Simulation summary

4H-silicon carbide, pair made of a silicon antisite on the carbon site and interstitial fluorine (Si_C–Fᵢ), lowest formation energy configuration for each q by r2SCAN (remark: not checked against measurements) → relaxation volume (charge +3, Fermi level at the valence band top) 17.9 Å³, relaxation volume (charge +3, Fermi level at the conduction band bottom) 19.0 Å³, slope of the formation energy with tensile biaxial strain in the (001) plane (charge +3, Fermi level at the valence band top) -752 meV/%, slope of the formation energy with tensile strain under uniaxial stress along [100] (charge +3, Fermi level at the valence band top, minimum over orientations) -318 meV/%, slope of the formation energy with tensile strain under uniaxial stress along [100] (charge +3, Fermi level at the valence band top, maximum over orientations) -266 meV/%
monoclinic hafnia in No. 14, pair made of yttrium substituting for hafnium and a missing oxygen atom (YHf–VO), lowest formation energy configuration for each q by DD-r²SCAN (remark: not checked against measurements) → relaxation volume (charge 0) 4.6 Å³
sapphire (aluminum oxide), pair made of calcium substituting for aluminum and nitrogen substituting for oxygen (CaAl–NO), lowest formation energy configuration for each q by HSE06 (remark: the pair may not be bound; not checked against measurements) → relaxation volume (charge -2, Fermi level at the valence band top) 17.0 Å³, relaxation volume (charge -2, Fermi level at the conduction band bottom) 0.6 Å³, slope of the formation energy with tensile biaxial strain in the (001) plane (charge -2, Fermi level at the valence band top) -678 meV/%, slope of the formation energy with tensile strain under uniaxial stress along [100] (charge -2, Fermi level at the valence band top, minimum over orientations) -241 meV/%, slope of the formation energy with tensile strain under uniaxial stress along [100] (charge -2, Fermi level at the valence band top, maximum over orientations) -234 meV/%
diamond cubic Si in Fd-3m, Ga on Si's site next to Sn on Si's site, in its lowest form at each charge by DD-r²SCAN → relaxation volume (charge +1, Fermi level at the valence band top) 14.6 Å³, relaxation volume (charge +1, Fermi level at the conduction band bottom) 11.9 Å³, slope of the formation energy with tensile biaxial strain in the (001) plane (charge +1, Fermi level at the valence band top) -114 meV/%, slope of the formation energy with tensile strain under uniaxial stress along [110] (charge +1, Fermi level at the valence band top, minimum over orientations) -108 meV/%, slope of the formation energy with tensile strain under uniaxial stress along [110] (charge +1, Fermi level at the valence band top, maximum over orientations) 0 meV/%
cubic BAs in F-43m, Zr on B's site next to a vacancy of B, in the lowest form on its migration path by HSE06 (remark: a rival form or path lies close; not checked against measurements) → relaxation volume (charge -2, Fermi level at the valence band top) 16.7 Å³, relaxation volume (charge -2, Fermi level at the conduction band bottom) 18.9 Å³
anatase TiO2 in I41/amd, interstitial Ru, in the lowest form on its migration path by r2SCAN (remark: a rival form or path lies close; not checked against measurements) → relaxation volume (charge +4, Fermi level at the valence band top) 17.2 Å³, relaxation volume (charge +4, Fermi level at the conduction band bottom) 15.0 Å³
wurtzite GaN in P63mc, Zn on Ga's site next to Zn on Ga's site, in its lowest form at each charge by DD-r²SCAN (remark: not checked against measurements) → relaxation volume (charge -1, Fermi level at the valence band top) 3.7 Å³, relaxation volume (charge -1, Fermi level at the conduction band bottom) -2.3 Å³, slope of the formation energy with tensile biaxial strain in the (001) plane (charge -1, Fermi level at the valence band top) -11 meV/%, slope of the formation energy with tensile strain under uniaxial stress along [100] (charge -1, Fermi level at the valence band top, minimum over orientations) -24 meV/%, slope of the formation energy with tensile strain under uniaxial stress along [100] (charge -1, Fermi level at the valence band top, maximum over orientations) 37 meV/%
wurtzite BeO in P63mc, interstitial Mo, in the lowest form on its migration path by r2SCAN (remark: not checked against measurements) → relaxation volume (charge +2, Fermi level at the valence band top) 24.1 Å³, relaxation volume (charge +2, Fermi level at the conduction band bottom) 39.9 Å³
zircon (ZrSiO₄), pair made of nitrogen substituting for oxygen and phosphorus substituting for silicon (NO–PSi), lowest formation energy configuration for each q by DD-r²SCAN (remark: not checked against measurements) → relaxation volume (charge -2, Fermi level at the valence band top) 8.2 Å³, relaxation volume (charge -2, Fermi level at the conduction band bottom) -0.4 Å³, slope of the formation energy with tensile biaxial strain in the (001) plane (charge -2, Fermi level at the valence band top) -40 meV/%, slope of the formation energy with tensile strain under uniaxial stress along [100] (charge -2, Fermi level at the valence band top, minimum over orientations) -26 meV/%, slope of the formation energy with tensile strain under uniaxial stress along [100] (charge -2, Fermi level at the valence band top, maximum over orientations) -12 meV/%
alpha-quartz silicon dioxide, pair made of magnesium substituting for silicon and phosphorus substituting for silicon (MgSi–PSi), lowest formation energy configuration for each q by DD-r²SCAN (remark: not checked against measurements) → relaxation volume (charge 0) 9.4 Å³
sinoite (disilicon dinitride oxide), oxygen–silicon divacancy (VO–VSi), lowest formation energy configuration for each q by HSE06 (remark: not checked against measurements) → relaxation volume (charge -1, Fermi level at the valence band top) 6.6 Å³, relaxation volume (charge -1, Fermi level at the conduction band bottom) -2.7 Å³
beta-Si3N4 in P63/m, Si on N's site next to Si on N's site, in its lowest form at each charge by r2SCAN (remark: the pair may not be bound; not checked against measurements) → relaxation volume (charge +2, Fermi level at the valence band top) 32.6 Å³, relaxation volume (charge +2, Fermi level at the conduction band bottom) 37.2 Å³, slope of the formation energy with tensile biaxial strain in the (001) plane (charge +2, Fermi level at the valence band top) -1341 meV/%, slope of the formation energy with tensile strain under uniaxial stress along [100] (charge +2, Fermi level at the valence band top) -387 meV/%
rutile germania in No. 136, pair made of nitrogen substituting for oxygen and nitrogen substituting for oxygen (NO–NO), lowest formation energy configuration for each q by r2SCAN (remark: not checked against measurements) → relaxation volume (charge -1, Fermi level at the valence band top) 4.8 Å³, relaxation volume (charge -1, Fermi level at the conduction band bottom) -3.4 Å³
diamond-cubic Ge in Fd-3m, Ga on Ge's site next to a vacancy of Ge, in its lowest form at each charge by HSE06 (remark: the spin is unsure) → relaxation volume (charge -1, Fermi level at the valence band top) -11.6 Å³, relaxation volume (charge -1, Fermi level at the conduction band bottom) -19.8 Å³, slope of the formation energy with tensile biaxial strain in the (001) plane (charge -1, Fermi level at the valence band top) 68 meV/%, slope of the formation energy with tensile strain under uniaxial stress along [110] (charge -1, Fermi level at the valence band top, minimum over orientations) 22 meV/%, slope of the formation energy with tensile strain under uniaxial stress along [110] (charge -1, Fermi level at the valence band top, maximum over orientations) 45 meV/%
zinc-blende GaAs in F-43m, interstitial Pt, in the lowest form on its migration path by r2SCAN (remark: this method missed its lab check) → relaxation volume (charge 0) 17.5 Å³
gallium antimonide, interstitial fluorine (Fᵢ), most stable configuration on the diffusion path by HSE06 (remark: not checked against measurements) → relaxation volume (charge -1, Fermi level at the valence band top) 3.9 Å³, relaxation volume (charge -1, Fermi level at the conduction band bottom) -20.5 Å³